First-principles data

indium gallium zinc oxide (InGaZnO4) (space group P2/m), W-vacancy pair (W_In–V_In), Ga and Zn ordered in rows, charge 0, on the In site with 6 O at 2.15 to 2.21 Å and the In site with 6 O at 2.17 to 2.23 Å, atom: W with 6 O at 1.83 to 2.17 Å, part of the defect / HSE06 ΔSCF on r2SCAN geometries (remark: such values missed their lab check, which had only other elements) / ΔEB(W 4f) relative to W_Ga (q = +3) -1.18 eV
orthorhombic Hf0.5Zr0.5O2 sandwiched between W(001) electrodes with 6.0 additional O atoms/nm², W atom (bonded to 4 O at 1.95 to 2.09 Å and 3 W at 2.67 to 3.29 Å; bonded to the added O; in the electrode's outer plane that the polarization points away from) at interstitial O (in the electrode's outer plane that the polarization points away from) in a stack / r2SCAN ΔSCF (remark: atoms' shifts narrowly missed their lab check; one small model of the interface; the stack has a lower, rebuilt form) / ΔEB(W 4f) relative to the same atom in the defect-free system 0.80 eV
metal-insulator-metal stack (amorphous Al2O3, W(110) electrodes, O excess of 6.2 atoms/nm²), W atom (bonded to 13 W at 2.71 to 3.23 Å and 1 Al at 2.73 Å; bonded to the added Al; 2.2 Å into the electrode from the electrode's outer plane) at Al on W's site (in the electrode's outer plane) in a stack / r2SCAN ΔSCF (remark: atoms' shifts narrowly missed their lab check; one small model of the interface; the stack has a lower, rebuilt form; includes a wider rearrangement of the stack) / ΔEB(W 4f) relative to the same atom in the defect-free system -0.17 eV
2H-WSe2, Cl-vacancy pair (Cl_Se–V_Se), 2H polytype, at the measured lattice, charge -1, atom: W with 1 Cl at 2.45 Å, 4 Se at 2.49 to 2.60 Å and 1 W at 2.78 Å, 2.4 Å from the defect / HSE06 ΔSCF on r2SCAN geometries (remark: such values missed their lab check, which had only other elements) / W 4f XPS chemical shift relative to the defect-free host -0.62 eV
tungstenite (WS2) (space group P6_3/mmc), C-N pair (C_S–N_S), 2H polytype, at the measured lattice, charge -1, atom: W with 1 C at 2.03 Å, 1 N at 2.04 Å and 4 S at 2.38 to 2.39 Å, 2.0 Å from the defect / r2SCAN ΔSCF (remark: such values missed their lab check, which had only other elements) / W 4f XPS chemical shift relative to the defect-free host -0.60 eV / initial-state contribution to the W 4f core-level shift relative to the perfect crystal -0.63 eV / final-state term of the W 4f CLS (referenced to the defect-free bulk) 0.03 eV
ordered Hf0.5Zr0.5O2 (space group Pc), W-vacancy pair (W_Hf–V_Hf), polar orthorhombic phase, Hf and Zr in alternate (001) planes, charge -2, atom: W with 7 O at 1.77 to 2.23 Å, part of the defect / PBEsol ΔSCF on r2SCAN geometries (remark: such values missed their lab check, which had only other elements) / ΔEB(W 4f) relative to W_Hf (q = +2) -0.65 eV
wurtzite GaN (space group P63mc), W on Ga's site, charge +3, atom: W with 4 N at 1.88 Å, part of the defect / HSE06 ΔSCF on r2SCAN geometries (remark: such values missed their lab check, which had only other elements; the reference defect: metastable, as the same atoms form a lower defect) / W 4f core-level shift with respect to the tungsten interstitial in the 0 charge state 5.95 eV